PBEsol gives Al3GaAs4 (space group P-43m) a volume of 23.0 Å³ per atom.

PBE gives L12-ordered AgAu3 a volume of 17.8 Å³ per atom.

PBEsol gives hafnium titanate (space group P2_1) a volume of 10.4 Å³ per atom.

PBE gives Ga2AlSb3 (space group P3m1) a volume of 30.1 Å³ per atom.